[PBEsol] CsKSiF6 (space group F-43m): shear modulus (Hill average) = 8.67 GPa, Young's modulus (Hill average) = 22.72 GPa, highest zone-centre vibration of the computed cell = 716.9 cm⁻¹, energy of mixing from Cs2SiF6 and K2SiF6 in the Fm-3m structure = 17.31 meV/atom, longitudinal speed of sound in a polycrystal = 3.080 km/s
[SevenNet-0 (machine-learned potential)] Al4GeO8 (space group C2/m): bulk modulus = 165 GPa
[PBE] Fe2Co (space group Fmmm): density of states within about 0.2 eV of the Fermi level = 0.664 states/eV per atom, mean Fermi velocity = 3.873 10⁵ m/s, spin polarisation near the Fermi level = -41.34 %, largest spin moment on one atom = 2.534 μB
[PBE+D3(BJ)] 1T-PtSe2, 2D slab, 1-layer-thick film: electron affinity = 4.29 eV
[PET-OMat-S (machine-learned potential)] MgMn6Al2GaAs3 (space group P-6m2): elastic constant C44 = 52.19 GPa, highest zone-centre vibration of the computed cell = 395.1 cm⁻¹, energy of mixing from MgMn6Ga3As3 and MgMn6Al3As3 in the P-6m2 structure = 1.018 meV/atom, Poisson's ratio (Hill average) = 0.241, longitudinal speed of sound in a polycrystal = 5.740 km/s, transverse speed of sound in a polycrystal = 3.354 km/s
[r2SCAN+D3(BJ)] TaMoS2Se2 (space group P-6m2): lattice constant a = 3.312 Å, lattice constant c = 12.57 Å
[PBE] GaSe, substitutional arsenic on the selenium site (AsSe) in a sheet, 5.56% As substitution: net spin moment of the cell = 1 μB, largest spin moment on one atom = 0.156 μB
[r2SCAN] SbTe2I (space group Pmma) (remark: doubtful): density of states within about 0.4 eV of the Fermi level = 0.295 states/eV per atom